| crystal | functional | remark | ΔE_rxn (species adsorbed separately) [eV] |
|---|---|---|---|
| H scission step BH₂OC(CH₃)(CHC(CH₃)(O))* → BHOC(CH₃)(CHC(CH₃)(O))* + H* on the (111) facet of Mo | r2SCAN+rVV10//rev-vdW-DF2 | not checked against measurements | -0.50 |